Simulation summary

Formula, Symmetry, Theory, Remark, Enthalpy of formation [eV/atom]
Mg₃GaAs, Pm3̄m, GGA-PBEsol, -, 0.08
SrPbSc₄O₈, Amm2, GGA-PBE, -, -3.02
BaSr₂Co₃O₆, P6₃22, PBE+U, -, -1.98
FeCoF₄, Cmmm, revPBE, -, -1.89
Ga3Ti2AlO9, P-3m1, MACE-MPA-0 (machine-learned potential), -, -2.08
Zn₂HgSeTe₂, P3m1, SevenNet-0 (machine-learned potential), -, -0.40
HfTi3O8, P-4m2, DFT-LDA, doubtful: it includes the strain energy of another functional's geometry, -3.51
ordered GaP₀.₂₅As₀.₇₅, Cm, r²SCAN, -, -0.47